{"compound": "hafnium zirconate", "space_group": "No. 7", "system": "Sc-for-Hf substitution neighboring a La-for-Hf substitution, polar orthorhombic phase, Hf and Zr in alternate (001) planes, charge -1, spin 1/2, about C1 symmetry, nucleus: Zr with 7 O at 2.03 to 2.30 Å, 3.96 Å from the atom with the most spin", "method": "DD-PBE0 on HSE06 geometries", "remark": "this charge is never the stable one; the isotropic part is numerically unsure by about 3 MHz; the isotropic part lacks core polarization", "⁹¹Zr isotropic hyperfine coupling constant [MHz]": -19.0}
{"compound": "monoclinic zirconium(IV) oxide", "space_group": "No. 14", "system": "missing O atom neighboring a Ga-for-Zr substitution, charge -2, spin 1/2, on the O site with 3 Zr at a mean 2.09 Å, about C1 symmetry, nucleus: Zr with 7 O at 2.05 to 2.28 Å, 3.38 Å from the atom with the most spin", "method": "PBEsol on HSE06 geometries", "remark": "hardly checked against measurements for such a metal; much of the isotropic part may be the PAW potential's error; the isotropic part is numerically unsure by about 3 MHz; the orbital term is left out, and may be large; the isotropic part lacks core polarization", "⁹¹Zr isotropic hyperfine coupling constant [MHz]": 6.75}
{"compound": "monoclinic HfO2", "space_group": "P21/c", "system": "Zr on Hf's site next to a vacancy of O, charge +1, spin 1/2, on the O site with 3 Hf at a mean 2.08 Å, about C1 symmetry, nucleus: Zr with 6 O at 2.03 to 2.24 Å, part of the defect and with the most spin", "method": "PBEsol on HSE06 geometries", "remark": "the isotropic part is numerically unsure by about 3 MHz; the isotropic part lacks core polarization", "⁹¹Zr isotropic hyperfine coupling constant [MHz]": -91.2}
{"compound": "α-aluminum(III) oxide", "system": "Zr-for-Al substitution neighboring a Cl-for-O substitution, charge +1, spin 1/2, about C1 symmetry, nucleus: Zr with 5 O at 2.01 to 2.27 Å and 1 Cl at 2.39 Å, part of the defect and with the most spin", "method": "HSE06", "remark": "hardly checked against measurements for such a metal; much of the isotropic part may be the PAW potential's error; the isotropic part is numerically unsure by about 3 MHz; the orbital term is left out, and may be large; the isotropic part lacks core polarization", "⁹¹Zr isotropic hyperfine coupling constant [MHz]": 120}
{"compound": "wurtzite AlN", "space_group": "P63mc", "system": "Zr on Al's site next to interstitial N, charge +1, spin 1/2, about C1 symmetry, nucleus: Zr with 6 N at 2.03 to 2.66 Å, part of the defect, 2.06 Å from the atom with the most spin", "method": "PBEsol on HSE06 geometries", "remark": "the isotropic part is numerically unsure by about 3 MHz; the isotropic part lacks core polarization", "⁹¹Zr isotropic hyperfine coupling constant [MHz]": 8.80}
{"compound": "C-type yttrium sesquioxide", "system": "Zr-for-Y substitution neighboring a Ge-for-Y substitution, charge +1, spin 1/2, on the Y site with 6 O at a mean 2.28 Å and the Y site with 6 O at a mean 2.28 Å, about C1 symmetry, nucleus: Zr with 6 O at 2.00 to 2.21 Å, part of the defect, 3.87 Å from the atom with the most spin", "method": "DD-PBE0 on HSE06 geometries", "remark": "this charge is never the stable one; the isotropic part is numerically unsure by about 3 MHz; the isotropic part lacks core polarization", "⁹¹Zr isotropic hyperfine coupling constant [MHz]": 1.35}
{"compound": "quartz (silicon(IV) oxide)", "space_group": "No. 154", "system": "Zr-for-Si substitution neighboring a Sn-for-Si substitution, charge +1, spin 1/2, about C1 symmetry, nucleus: Zr with 6 O at 1.89 to 2.74 Å, part of the defect, 2.33 Å from the atom with the most spin", "method": "r2SCAN on HSE06 geometries", "remark": "the isotropic part is numerically unsure by about 3 MHz; the isotropic part lacks core polarization; in a test radical the isotropic part was over 25% off the all-electron value", "⁹¹Zr isotropic hyperfine coupling constant [MHz]": 12.9}
{"compound": "zircon (ZrSiO₄)", "system": "Al-for-Si substitution, charge +1, spin 1, about C2 symmetry, nucleus: Zr with 8 O at 2.06 to 2.30 Å, 2.22 Å from the atom with the most spin, mean of 2 alike", "method": "DD-PBE0 on HSE06 geometries", "remark": "a lower, rearranged state exists; the isotropic part is numerically unsure by about 3 MHz; the isotropic part lacks core polarization", "⁹¹Zr isotropic hyperfine coupling constant [MHz]": 4.10}